RuNi2Si6 (I4/mmm, no. 139); DFT (PBE); volume: 14.0 Å³/atom
Li4SrN2 (I41/amd); DFT (PBEsol); volume: 13.7 Å³/atom